| compound | case | functional | remark | energy change on moving the atom from the ninth to the second layer [eV] |
|---|---|---|---|---|
| clean diamond(001)-2×1 slab | neutral S atom on C's site, 1.01 nm² surface cell | HSE06-D3(BJ)//r²SCAN+rVV10 | r2SCAN+rVV10 missed its lab check; a carrier lies partly on the slab's underside; a structure isn't fully relaxed; its electronic state is in doubt; the reference's carrier lies at the surface, so it depends on that one's depth | -6.17 |